Calculated properties

The reaction Cl* + H* → HCl(g) (recombinative desorption) at the two atoms of one dimer (Si-Cl and Si-H) on otherwise clean Si0.5Ge0.5(001)-2×1 (periodic surface cell, 2.46 nm²) was studied in RPBE//r2SCAN+rVV10 (remark: not checked against measurements; one random arrangement of the alloy), where its reaction energy (to the separated products) equals 2.24 eV.

Within r2SCAN+rVV10, the reaction Si-O + HBr → Si-Br + H-O of one molecule with one Si-O bond in a-SiOCN (11 at.% H, Si40O40N18C10H14 supercell) (attack at Si bearing 3 O and 1 C, leaving O attached to 2 Si with a bond angle of 153°, at one 1.67 Å bond selected for a low-energy product) (remark: this method missed its lab check on reaction energies; the glass is a bond-switching model) is found to have a reaction energy (from the free gas and the empty glass, negative if favourable) of -0.36 eV.

the reaction MoH* + H* → Mo* + H2* on Mo/Si-terminated tetragonal MoSi2(110) was studied in rev-vdW-DF2 (remark: this method puts whole depositions too far uphill), where its reaction energy (each species adsorbed separately) equals 0.17 eV.

Within RPBE//rev-vdW-DF2, CH3OH(a) → CH3(a) + OH(a) on Rh(111) precovered with 3.0 × 10¹⁴ CH2CHCH2/cm² (cell cross-section 1.01 nm^2) (remark: not checked against measurements) is found to have a reaction energy (each species adsorbed separately) of 0.45 eV.

the reaction TaCp(CO)4* → TaCp(CO)3* + CO* on N-terminated ε-TaN(10-11) was studied in r2SCAN+rVV10//rev-vdW-DF2 (remark: this method puts whole depositions too far uphill), where its reaction energy (each species adsorbed separately) equals -2.57 eV.

Within PBE0-D3(BJ) on r2SCAN+rVV10 geometries, the reaction Ti-O + NH3 → Ti-NH2 + H-O of one molecule with one Ti-O bond in amorphous TiSi2O6 (mean over 3 typical bonds) (remark: the same calculation in r2SCAN+rVV10 missed its lab check on reaction energies; a learned potential made the glass; the search is unsure in glasses with a metal; at some sites the attacked bond doesn't fully break) is found to have a reaction energy (from the free gas and the empty glass, negative if favourable) of 0.38 eV.

The reaction Hf-N + H2 → Hf-H + H-N of one molecule with one Hf-N bond in Hf2Si2O5N2 glass (at one 2.05 Å Hf–N bond picked for a low product, with the attacked Hf bonded to 3 N and 3 O, and the leaving N to 1 Si and 2 Hf at 116° and 130° to the bond) was studied in r2SCAN+rVV10 (remark: this method missed its lab check on reaction energies; a learned potential made the glass; other bonds change too; the search is unsure in glasses with a metal; the attacked bond doesn't fully break), where its reaction energy (from the free gas and the empty glass, negative if favourable) equals -0.50 eV.

The etch step (*Ge)GeF3 + F(g) → *Ge• + GeF4(g) (F• breaking the last Ge-Ge back bond; once the site has reacted with 2 F2) on Ge(111) whose top-layer Ge atoms each carry one F (1.25 nm^2 surface supercell) was studied in HSE06-D3(BJ)//r2SCAN+rVV10 (remark: not checked against measurements; an adsorbed atom starts beneath the surface; its electronic state is in doubt), where its reaction energy (from the separated reactants to the adsorbed products, before desorption) equals -3.49 eV and its desorption energy of the gaseous product equals 0.37 eV.

the reaction H2* → 2 H* on Al-terminated D023-ZrAl3(110) was studied in rev-vdW-DF2 (remark: not checked against measurements), where its reaction energy (each species adsorbed separately) equals -0.50 eV.

Within PBE0-D3(BJ) on r2SCAN+rVV10 geometries, the reaction Si-O + CH3OH → Si-OCH3 + H-O of one molecule with one Si-O bond in organosilicate glass (SiCOH) with 25% of its bridges as Si-CH2-Si (Si32C16O48H32 model) (a single 1.64 Å bond, picked for its low TS energy, between the attacked Si (bound to 3 O, 1 C) and the leaving O (bound to 2 Si, bond angle 131°)) (remark: the same calculation in r2SCAN+rVV10 missed its lab check on reaction energies; the glass is a bond-switching model) is found to have a reaction energy (from the free gas and the empty glass, negative if favourable) of 0.34 eV.

The reaction OMe* + H* → MeOH (ligand's removal by adsorbed hydrogen; following MeOH → OMe* + H*) on bare Ta(110) (1.23 nm² cell) was studied in r2SCAN+rVV10 (remark: not checked against measurements), where its reaction energy (to the separated products) equals 3.77 eV, its reaction energy (to the adsorbed products, before desorption) equals 2.65 eV and its desorption energy of the gaseous product equals 1.11 eV.

Within RPBE//r2SCAN+rVV10, the etch step *PtF5 + *F → PtF6(g) (the Pt is an adatom, and takes F from the terrace) on Pt(111) with 3.7 F per nm² on its terrace (1.07 nm² cell) (remark: not checked against measurements) is found to have a reaction energy (to the adsorbed product in its lowest form found) of -0.47 eV.

the reaction Sc(Me-amd)Cp2* → Sc(Me-amd)(Cp)* + (Cp)* on Sc/Si-terminated ScSi(010) (axes c < a < b) (Me-amd: N,N'-dimethylacetamidinate) was studied in r2SCAN+rVV10//rev-vdW-DF2 (remark: this method puts whole depositions too far uphill; an adsorbate's ring lies on the surface, and has nearly left its metal), where its reaction energy (each species adsorbed separately) equals -0.68 eV.

Within RPBE//rev-vdW-DF2, the reaction TaCl* → Ta* + Cl* on Al-terminated Al3Ta(110) precovered with 17.2 Al per nm² (cell cross-section 1.4 nm^2) (remark: this method puts whole depositions too far uphill; the surface itself rearranges; an adsorbed state may be short-lived) is found to have a reaction energy (each species adsorbed separately) of 1.44 eV.

The ligand transfer F* + HBr → Br* + HF, which hands Br to a top Ga atom (originally bonded to 5 F) on GaF3(01-12) at its fivefold site (2.01 nm² cell) was studied in r2SCAN+rVV10 (remark: not checked against measurements), where its reaction energy (from the separated reactants to the separated products) equals -0.24 eV, its reaction energy (from the separated reactants to the adsorbed products, before desorption) equals -1.69 eV and its desorption energy of the gaseous product equals 1.44 eV.

Within r2SCAN+rVV10//rev-vdW-DF2, the step in which adsorbed MoO2I2 and adsorbed Al react to give adsorbed MoO2I and adsorbed AlI on Mo(111) (remark: this method puts whole depositions too far uphill; a bond is so stretched that an adsorbate may be little more than its pieces; a pose with a barely broken bond is lower) is found to have a reaction energy (each species adsorbed separately) of 0.63 eV.

The reaction Ti-O + H2 → Ti-H + H-O of one molecule with one Ti-O bond in amorphous SrTiO3 (lowest found in a search over such bonds) was studied in rev-vdW-DF2 on r2SCAN+rVV10 geometries (remark: the same calculation in r2SCAN+rVV10 missed its lab check on reaction energies; a learned potential made the glass; the search is unsure in glasses with a metal; reducing the cations instead may be far more favourable; the attacked bond doesn't fully break), where its reaction energy (from the free gas and the empty glass, negative if favourable) equals 0.27 eV.

The reaction B(C2H5)2* → BH(C2H5)* + C2H4(g) (β-hydride elimination; the group's β H atom goes to the B atom that bore the alkyl) at the two atoms of one dimer (Si-B(C2H5)2 and Si-H) on silicon (001)-2x1 passivated with hydrogen except at the sites involved (slab area 2.36 nm² per cell) was studied in RPBE//r2SCAN+rVV10 (remark: not checked against measurements), where its reaction energy (to the separated products) equals 1.12 eV.

Within ωB97M-V//r2SCAN+rVV10, the reaction O-H* + InMe3 → O-InMe2* + CH4 (first ligand exchange) on hexagonal La2O3(0001) hydroxylated to 10.0 OH/nm² (periodic surface cell, 1.20 nm²) (remark: not checked against measurements; other bonds change too) is found to have a reaction energy (from the separated reactants to the separated products) of -1.87 eV, a reaction energy (from the separated reactants to the adsorbed products, before desorption) of -2.09 eV and a desorption energy of the gaseous product of 0.23 eV.

loss of one F atom from adsorbed SiFN(CH3)2 to the surface, forming SiN(CH3)2* and F*, on Si-terminated Mo5Si3(110) was studied in optB88-vdW//rev-vdW-DF2 (remark: not checked against measurements), where its reaction energy (each species adsorbed separately) equals 0.26 eV.

The reaction Si-Si + H2 → Si-H + H-Si of one molecule with one Si-Si bond in silicon-rich a-SiN:H ([H] = 13 at.%, cell composition Si52N56H16) (one 2.37 Å bond picked to give a low product, attacked Si with 3 N + 1 Si and leaving Si with 3 N + 1 Si at 98°/98°/117° to the bond) was studied in r2SCAN+rVV10 (remark: this method missed its lab check on reaction energies; the glass is a bond-switching model), where its reaction energy (from the free gas and the empty glass, negative if favourable) equals -0.57 eV.

The reaction Si-O + HBr → Si-Br + H-O of one molecule with one Si-O bond in silicon oxycarbide (amorphous, 9 at% C, 0 at% H, model formula Si42C10O64) (lowest located in a site search for this bond type) was studied in r2SCAN on r2SCAN+rVV10 geometries (remark: the same calculation in r2SCAN+rVV10 missed its lab check on reaction energies; the glass is a bond-switching model), where its reaction energy (from the free gas and the empty glass, negative if favourable) equals -0.78 eV.

the reaction CH3C(CH)OH* → CH3C(CH)O* + H* on Ir(100) was studied in rev-vdW-DF2 (remark: not checked against measurements), where its reaction energy (each species adsorbed separately) equals -0.66 eV.

the reaction Al(C2H5)2* + NiCl2* → Al(C2H5)2Cl* + NiCl* on Al-terminated NiAl(100) was studied in optB88-vdW//rev-vdW-DF2 (remark: this method puts whole depositions too far uphill), where its reaction energy (each species adsorbed separately) equals 0.04 eV.